DFT results

Ra2CaSeO6 in Fm-3m, no. 225 | r²SCAN + spin-orbit coupling | r²SCAN bandgap including SOC: 2.73 eV